First-principles data

- YLiO2 in R-3m: PBEsol me* 0.50 m_0
- Cs2LaBiSe4 in P2/m: PBEsol me* 0.32 m_0
- Rb3KBr4F4 in Amm2: PBEsol me* 1.01 m_0
- Mg4ZnCdSe6 in P1: r2SCAN me* 0.19 m_0